Calculated properties

Task: estimate the ωB97M-V//ωB97X-D3(BJ) result for Cl atom elimination from GaHCl upon gas-phase electron capture to leave the GaH⁻ anion (remark: not checked against measurements).
Answer: thermochemical threshold energy at 0 K 2.82 eV

Q: What does PBE0-D3(BJ)//ωB97X-D3(BJ) give for the gas-phase dissociative ionization e⁻ + TaMe → Ta + CH3⁺ + 2 e⁻ (remark: not checked against measurements; an atom's spin-orbit lowering may be too small)?
A: The thermochemical threshold energy at 0 K is 12.53 eV.

Task: estimate the r2SCAN+rVV10 result for the band of the bend of GeH bonded to three Ge (4 modes per cell) at the reacting site after the step PH3(g) → PH2* + H* (at two bonded surface atoms (bare Ge and bare Ge)) on otherwise hydrogen-terminated Ge(110) surface (1.4 nm² surface cell) (remark: the product may have lower forms).
Answer: harmonic wavenumber of the band's lowest mode 562 cm-1 and harmonic wavenumber of the band's highest mode 576 cm-1

Task: estimate the DD-PBE0 result for the O$_{2}$ interstitial in amorphous In-Zn oxide with a cation ratio of In:Zn = 5:1 (at a void-edge site hosting molecular O$_{2}$ (S = 1) at q = 0, neither O coordinated to a metal, E$_{F}$ = E$_{C}$, O$_{2}$ gas reference) (remark: a learned potential made the glass; not checked against measurements, and a related check on crystals missed; without dispersion; one site in one model; includes a lasting rearrangement of the glass).
Answer: formation energy (charge -1) 0.49 eV

Task: estimate the HSE06 on r2SCAN geometries result for a Zn atom (bonded to 4 O at 1.91 to 2.09 Å) in amorphous In-Ga-Zn oxide (In:Ga:Zn = 1:1:2) (defect-free, quenched sample 5) (remark: such values missed their lab check; a learned potential made the glass).
Answer: quadrupole coupling C_Q of ⁶⁷Zn -22.8 MHz

Q: What does DFT-r2SCAN give for an O atom (bonded to 1 In, 1 Ga and 1 Zn; to 1 In, 1 Ga and 2 Zn without the defect; 2.38 Å from the defect) at an O vacancy (charge +2; the missing O was bonded to 2 In and 1 Zn; nearest metals In at 2.5 Å, Zn at 2.6 Å, In at 2.7 Å, Ga at 3.3 Å and Ga at 3.6 Å) in low-density a-InGaZnO$_{4}$ (ρ = 4.75 g/cm³) (remark: such values missed their lab check; a learned potential made the glass; the structure isn't a minimum in HSE06; includes a lasting rearrangement of the glass)?
A: The quadrupole coupling C_Q of ¹⁷O is 4.13 MHz and the field-gradient asymmetry η is 0.19.

Q: What does r2SCAN+rVV10//rev-vdW-DF2 give for the reaction Ni(tmeda)Cl2* + SiCl3* → Ni(tmeda)Cl* + SiCl4* on Si-terminated NiSi2(111) (tmeda: tetramethylethylenediamine) (remark: this method puts whole depositions too far uphill)?
A: The reaction energy (each species adsorbed separately) is -0.43 eV.

Task: estimate the r2SCAN+rVV10 result for an O atom (bonded to C; one of 3 alike) of intact adsorbed Co(CO)3(NO) on clean CoSi$_{2}$(111) with the surface stacking sequence Si/Co/Si (coverage = 0.91/nm2) (remark: at best metastable, as a reacted form is lower).
Answer: bond length O-C 1.14 Å and height above the adsorbate-free surface's top heavy atom 3.5 Å

Q: What does LAK on r2SCAN geometries give for an O atom (bonded to 3 Ga; 3.97 Å from the defect) at interstitial H (charge +1; as a hydroxyl; nearest metals Ga at 2.5 Å, Ga at 2.5 Å, Ga at 2.7 Å, Ga at 2.8 Å and Ga at 3.1 Å) in amorphous indium gallium oxide with an atomic In:Ga ratio of 1:5 (remark: such values missed their lab check; a learned potential made the glass)?
A: The quadrupole coupling C_Q of ¹⁷O is 4.91 MHz.

Task: estimate the PBE0-D3(BJ)//ωB97X-D3(BJ) result for gaseous GeBr2I2 (name: dibromodiiodogermane).
Answer: vertical ionization energy 9.43 eV

Task: estimate the scalar-relativistic r2SCAN result for the isolated neutral Ru–Ru diatomic system (best candidate found for the electronic ground state).
Answer: highest occupied orbital energy (0.3 Å apart) -5.02 eV, highest occupied orbital energy (0.35 Å apart) -4.27 eV, highest occupied orbital energy (0.4 Å apart) -4.08 eV, highest occupied orbital energy (0.45 Å apart) -4.11 eV, highest occupied orbital energy (0.5 Å apart) -4.79 eV and highest occupied orbital energy (0.6 Å apart) -4.24 eV

Q: What does r2SCAN ΔSCF on r2SCAN+rVV10 geometries give for a C atom (in C2H6N; bonded to 3 H and N; C-N 1.47 Å; one of 2 alike) of reacted Sn(NMe2)4 (split into C4H12N2Sn (with no bond to the surface), C2H6N (on Si) and C3H9N (with CH3 from the slab, with no bond to the surface)) on silylated SiO$_{2}$ (α-cristobalite, (101) face) with 2.4 –OSi(CH₃)₃ and 2.4 residual OH per nm² (coverage = 0.61/nm2) (remark: not checked against measurements; one of several forms of this termination; other products may be lower)?
A: The core-level C 1s binding-energy shift (relative to C bonded to 3 H and N in gaseous Sn(NMe2)4) is -1.33 eV, the initial-state part of the C 1s shift (relative to C bonded to 3 H and N in gaseous Sn(NMe2)4) is -0.39 eV and the final-state (screening) part of the C 1s shift (relative to C bonded to 3 H and N in gaseous Sn(NMe2)4) is -0.94 eV.

Q: What does a collision-limit estimate on r2SCAN-D4//PBE0-D3(BJ) give for the gas-phase reaction Sn(nPr)Cl3 → SnCl3 + nPr (remark: not checked against measurements)?
A: The log10 of an upper bound on the high-pressure rate constant in s⁻¹ (200 °C) is -7.4, the log10 of an upper bound on the high-pressure rate constant in s⁻¹ (300 °C) is -2.6 and the log10 of an upper bound on the high-pressure rate constant in s⁻¹ (400 °C) is 0.7.

Task: estimate the ωB97X-D3(BJ) result for gaseous GeF4(NHMe2)⁺ (doublet, in loosely held pieces, cation of: (dimethylamine)tetrafluorogermanium).
Answer: Hirshfeld charge on the Ge atom 0.80 e, least positive Hirshfeld charge on one F atom -0.19 e, most positive Hirshfeld charge on one F atom -0.17 e, Hirshfeld spin population on the Ge atom 0.00 and Hirshfeld spin population on each F atom 0.00

Q: What does DFT-r2SCAN give for interstitial C next to interstitial C in C (space group Fd-3m) (charge +1, C2h symmetry, local vibrational mode: the 4th highest of 5 found about its light atoms) (remark: the defect has a further local mode, which wasn't calculated)?
A: The harmonic wavenumber is 1591 cm-1 and the harmonic wavenumber (¹³C in place of ¹²C at both of the defect's C) is 1580 cm-1.

Q: What does r2SCAN+rVV10 give for a free-standing (111) slab of monoclinic (P21/c) Hf$_{0.5}$Zr$_{0.5}$O$_{2}$ with 5 cation layers (clean slab, biaxial strain ε = -3%, Hf planes alternating with Zr planes) (remark: not checked against measurements; the k-mesh can miss a band edge)?
A: The electron affinity (from the bulk band edge, face with the higher vacuum level) is 2.92 eV and the electron affinity (from the bulk band edge, face with the lower vacuum level) is 2.89 eV.

Q: What does DFT-r2SCAN give for an O atom (bonded to 1 In, 1 Ga and 2 Zn; 2.79 Å from the defect) at an O vacancy holding one H (charge -1; as H on metal; the missing O was bonded to 1 In and 3 Zn; nearest metals Zn at 1.6 Å, Zn at 1.8 Å, In at 2.0 Å, Zn at 2.2 Å and Zn at 3.1 Å) in amorphous InGaZnO_x (In/Ga/Zn molar ratio 5/1/6) (remark: not checked against measurements; a learned potential made the glass; it may ionize in a larger cell; metals trap two of the electrons, and in HSE06 such forms are almost never as stable as charge +1; without the cell's charged background, about 0.2 eV higher per unit of positive charge; with the core hole its sign may differ)?
A: The initial-state O 1s binding-energy shift (relative to its element's mean in the defect-free film) is 0.49 eV and the initial-state O 1s binding-energy shift (relative to the same atom without the defect) is -0.02 eV.

Task: estimate the LAK on r2SCAN+rVV10 geometries result for 2H-MoSe$_{2}$ (P63/mmc) with a substitutional As_Se density of 3.2×10²⁰ cm⁻³ (1% of the Se sublattice) (bulk layered material, ordered neutral dopants, lattice constants fixed at pristine r2SCAN+rVV10 values, SOC neglected) (remark: not checked against measurements).
Answer: energy of the conduction valley at 0.25 of the way from K to H relative to the band edge (undoped host) 0.172 eV, change on doping in the energy of the conduction valley at 0.25 of the way from K to H relative to the band edge -0.002 eV, depth of the valence valley at K below the valence band edge (undoped host) 0.315 eV and change on doping in the depth of the valence valley at K below the valence band edge -0.015 eV

Q: What does DFT-HSE06 give for O vacancy near the amorphous ZrO$_{2}$/amorphous Al$_{2}$O$_{3}$ interface (within a-ZrO$_{2}$, 5.4 Å beyond interface 1, first shell of 3 Zr) (remark: one site in one model; the glass itself may hold the carrier; a lower structure may be missing; this method missed its lab check; includes rebonding)?
A: The mass-weighted displacement ΔQ between the charge states (+2/0) is 6.6 amu^½ Å.

Q: What does DFT-r2SCAN give for cleavage through a sheet of Ge on Si sites in the (111) plane of Si (space group Fd-3m) (1.95 Ge per nm² or 1 per 4 primitive cells of the plane, neutral cell, cut between atomic planes 2.36 Å apart)?
A: The rigid separation energy (at a rigid opening of 0.25 Å) is 0.248 J/m², the rigid separation energy (at a rigid opening of 0.45 Å) is 0.638 J/m², the rigid separation energy (at a rigid opening of 0.6 Å) is 0.963 J/m², the rigid separation energy (at a rigid opening of 0.65 Å) is 1.073 J/m², the rigid separation energy (at a rigid opening of 0.9 Å) is 1.602 J/m² and the rigid separation energy (at a rigid opening of 1.4 Å) is 2.477 J/m².

Task: estimate the DFT-r2SCAN result for the Σ97 (978)[11-2] symmetric tilt grain boundary in bcc W (remark: not checked against measurements).
Answer: work of separation 5.05 J/m²

Task: estimate the transition-state theory on rev-vdW-DF2//r2SCAN+rVV10 result for the reaction C4H9S* → C4H8 + S* + H* at a full inhibitor layer of butanethiol (bound by BuSH + OH* → C4H9S* + H2O; 4.1 per nm²) on a-WO$_{3}$ surface (4.1 OH nm⁻²) representing the native oxide of tungsten (surface cell area 1.46 nm²) (remark: r2SCAN+rVV10 missed its lab check on layers' densities and losses; one patch of a glass that a learned potential made).
Answer: Arrhenius activation energy of the forward reaction (250 °C) 1.54 eV, log10 of the rate constant of the forward reaction in s⁻¹ (250 °C) -2.1 and log10 of the reverse rate constant in s⁻¹ (250 °C) 5.1

Task: estimate the rev-vdW-DF2 result for the reaction Mo(PhMe)* → Mo(cyclo[C(CH2)CHCHCHCHCH])* + H* on Mo(110).
Answer: C-H distance in the transition state (breaking bond) 1.50 Å, magnitude of the transition state's imaginary frequency (rigid slab) 1096 cm-1, net Bader charge on the adsorbate in the transition state -1.29 e and zero-point correction to the forward barrier -0.14 eV

Task: estimate the PBEsol + Boltzmann transport with a constant mean free path result for YB2C2 (space group P4/mbm) (r2SCAN structure) (remark: not checked against measurements).
Answer: transverse orbital magnetoresistance Δρ/ρ (averaged over three axes, with field times mean free path at 100 T nm) 0.51 %, transverse orbital magnetoresistance Δρ/ρ (averaged over three axes, with field times mean free path at 1000 T nm) 17 %, longitudinal orbital magnetoresistance Δρ/ρ (averaged over three axes, with field times mean free path at 100 T nm) 0.19 % and longitudinal orbital magnetoresistance Δρ/ρ (averaged over three axes, with field times mean free path at 1000 T nm) 7.3 %